Calculated properties

r²SCAN run on O4Sn3Sr (P-62c) finished: shear modulus = 23 GPa, Young's modulus = 59 GPa
r²SCAN run on Heusler LiNi2Sn finished: shear modulus = 31 GPa, Young's modulus = 86 GPa
r2SCAN+rVV10 run on Mg2Ga2Se4S (P-3m1) finished: shear modulus = 23 GPa, Young's modulus = 58 GPa
r²SCAN run on ScTi2TaRu4 (P4/mmm) finished: shear modulus = 112 GPa, Young's modulus = 286 GPa